Simulation summary

## 1T-VTe2 in P-3m1, -3% biaxial strain in the (0001) plane
rVV10 results
average DOS within approximately ±0.2 eV of the Fermi level: 0.756 states/eV per atom
mean magnitude of the group velocity on the Fermi surface: 2.328 10⁵ m/s
DOS spin polarization near EF: 29.17 %
highest spin magnetic moment among all atomic sites: 1.042 Bohr magnetons
total energy per atom referenced to zero strain: 7.256 meV per atom
half-trace of the in-plane stress tensor (compression negative): -1.261 GPa

## MnFePd in I4mm
optB88-vdW results
remark: not the ground state
total magnetic moment per atom: 2.20 μ_B/atom

## Ag5Cu in Pmmm
EAM (force field) results
remark: without LO-TO splitting
top zone-centre optical mode: 183 cm^-1

## CsHgBiF6 in P312
HISS results
cell volume per atom: 23.4 A^3/atom

## Cs3TlF4 in R3m, -2% isotropic strain within the (0001) plane
HSE results
cell volume per atom: 26.9 A^3/atom

## Ti3CN2 in P-3m1
r²SCAN results
computed band gap: 0.00 eV

## Cs3K2AgSb2 in R-3m, -1.5% isotropic strain within the (0001) plane
OFR2 results
cell volume per atom: 39.0 A^3/atom

## TiSi2C3 in P3m1, -3% strain along [0001], no Poisson relaxation
B3PW91 results
computed lowest direct band-gap energy E_dir: 2.547 eV

## SiS2F5 in C2/m, cell parameters taken from SiSe2F5
GAM results
average DOS within approximately ±0.2 eV of the Fermi level: 0.179 states/eV per atom

## CsMgAgSe2 in Cmme, on the lattice of CsMgAgS2
r2SCAN+D3(BJ) results
average high-frequency dielectric constant: 4.970
directionally averaged long-wavelength refractive index: 2.229

## CaMn2O8 in P-3m1
ωB97X results
computed lowest direct band-gap energy E_dir: 7.903 eV

## LaIr2In2 in I4/mmm
vdW-DF results
remark: doubtful: it includes the strain energy of another functional's geometry
ΔHf: -0.20 eV atom⁻¹

## BaSrCd4In2Ga2 in Amm2
HSE results
elastic Debye temperature θD: 216.0 K

## Zr3SnH in Pm-3m
HSE results
average DOS within approximately ±0.2 eV of the Fermi level: 0.851 states/eV per atom

## Sb2O5 in Fdd2, (001) in-plane biaxial strain of +2%, no out-of-plane cell relaxation
CAM-B3LYP+SOC results
computed lowest direct band-gap energy E_dir: 5.391 eV

## ordered SrS0.25Se0.75 in P4/mmm
r²SCAN results
hole effective mass mh* harmonically averaged over directions: 0.492 m_0
Voigt–Reuss–Hill shear modulus: 31.08 GPa
Hill-averaged Young's modulus: 76.22 GPa
C11: 85.57 GPa
C12: 37.43 GPa

## Hf5Cr in P4/mmm
r²SCAN results
ΔHf: 0.12 eV atom⁻¹

## Y2PtP in Amm2, cell parameters taken from Ca2PtP
r²SCAN results
average DOS within approximately ±0.2 eV of the Fermi level: 0.429 states/eV per atom
mean magnitude of the group velocity on the Fermi surface: 3.869 10⁵ m/s
isotropically averaged Drude plasma energy: 2.925 eV
bulk resistivity × MFP, directional mean: 25.48 10⁻¹⁶ Ω m²

## MoF3 in C2/m
r2SCAN+rVV10 results
Mo–neighbour distance averaged over the 6 closest atoms: 2.036 Å

## ScTi2N3 in Immm
PBEsol+DMFT results
largest persistent d-electron local moment in the paramagnet: 0.109 Bohr magnetons
largest instantaneous d-shell magnetic moment: 1.405 Bohr magnetons
mass enhancement factor: 1.169

## HfSnSe4 in C2/m, on the lattice of HfSnS4
GGA-PBEsol results
computed band gap: 0.00 eV

## TaBSe in R-3m
LDA results
average DOS within approximately ±0.2 eV of the Fermi level: 0.205 states/eV per atom

## Ni4Mg2In5Sn in P-42m
SOGGA results
ΔHf: -0.14 eV atom⁻¹

## SnGeTiO6 in P312
GGA-PBEsol results
remark: doubtful
average electron effective mass: 0.33 m_0

## ordered Sr0.5Ca0.5O in I41/amd, +3% axial strain in the [110] direction
r2SCAN+D3(BJ)-ATM results
total energy per atom referenced to zero strain: 6.755 meV per atom
σ (uniaxial, tension positive): 4.653 GPa

## CsRbThPbS4 in P2/m
mBEEF results
ΔHf: -1.56 eV atom⁻¹

## CaCdCu4O6 in Pmm2, +1.5% isotropic strain within the (100) plane
PBEsol+D3(BJ) results
average DOS within approximately ±0.4 eV of the Fermi level: 0.296 states/eV per atom

## MgSc2Ir in Fm-3m
r2SCAN+SOC results
ΔHf: -0.62 eV atom⁻¹

## ZrZnAg in I4mm
r²SCAN results
cell volume per atom: 17.9 A^3/atom

## Cd3HgSTe3 in P3m1
r2SCAN+SOC results
computed band gap: 0.00 eV

## GaAlPAs in R3m
GGA-PBEsol results
softest optical mode frequency at q = 0 (negative if unstable): 71.58 cm^-1
orientation-averaged phonon thermal conductivity at 300 K: 40.95 W/m·K
in-plane (⊥ c) lattice thermal conductivity at 300 K: 42.49 W/m·K
lattice thermal conductivity parallel to c (300 K): 37.88 W/m·K
isotopically pure lattice thermal conductivity κ_pure at 300 K, averaged over x, y and z: 41.89 W/m·K

## Pb2SbBr in R-3m
GGA-PBEsol results
bulk modulus B: 37 GPa